Crystal & Space group & Theory & Mean atomic volume [Å³/atom] \\
\hline
BiCaS$_{3}$ & C2/m & r2SCAN+SOC & 27.4 \\